Calculated properties

crystal, system, theory, remark, distance from Si to its nearest bonded H neighbour [Å], longest Si–H bond length [Å], interatomic distance between bonded Si and N atoms [Å], interatomic distance of the Si-Mo bond (adsorbate to substrate) [Å], z − z(top heavy atom of the adsorbate-free surface) [Å]
bare (110)-oriented molybdenum surface, "Si atom (bonded to 3 H and N, and to 2 Mo of the surface) of intact adsorbed SiH3(NMe2), coverage 0.89 per nm²", r2SCAN+rVV10, "at best metastable, as a reacted form is lower", 1.49, 1.71, 1.84, 2.54, 2.0